[r²SCAN] Fe5Co3 [I4/mmm]: dNN(Fe–Co) = 2.45 Å, dNN(Fe–Fe) = 2.46 Å
[r2SCAN+rVV10] Rb3AgTe2 [R-3c]: dNN(Ag–Te) = 2.62 Å, dNN(Rb–Te) = 3.63 Å
[r2SCAN+rVV10] Ba2SrAs2 [P-3m1]: dNN(Ba–As) = 3.22 Å, dNN(Sr–As) = 3.46 Å
[r2SCAN+rVV10] C12H10Cl2HgN4O2 [P2/c]: dNN(N–H) = 1.03 Å, dNN(C–H) = 1.08 Å, dNN(C–O) = 1.24 Å, dNN(C–N) = 1.33 Å, dNN(C–C) = 1.39 Å, dNN(Hg–Cl) = 2.36 Å
[r2SCAN+U] NaLiPuCl6 [P-31c]: dNN(Li–Cl) = 2.58 Å, dNN(Pu–Cl) = 2.61 Å, dNN(Na–Cl) = 2.84 Å
[r2SCAN+rVV10] Na2AuSb [Cmcm]: dNN(Au–Sb) = 2.67 Å, dNN(Na–Sb) = 3.12 Å
[r²SCAN] Ca2Au7Zn12 [P-3]: dNN(Au–Zn) = 2.60 Å, dNN(Ca–Au) = 3.16 Å
[r2SCAN+U] RbSnMoF6 [Imma]: dNN(Mo–F) = 2.05 Å, dNN(Sn–F) = 2.32 Å, dNN(Rb–F) = 3.02 Å